Calculated properties

We ran r2SCAN+rVV10 on the reaction Ge2H6(g) + H* → GeH3* + GeH4(g) (exchange with a surface group; the molecule's Ge atom gives one of its own H atoms to the leaving group, and takes the surface's) at a surface Ge atom on H-covered Ge(110) (1.36 nm² cell) (remark: not checked against measurements) and found that its barrier height referenced to the adsorbed state is 1.51 eV, its E_TS − E(separated reactants) is 1.26 eV, its E_a,rev (from adsorbed products) is 1.63 eV and its energetic span δE, max(E_j − E_i) with state j after state i, desorption included is 1.51 eV.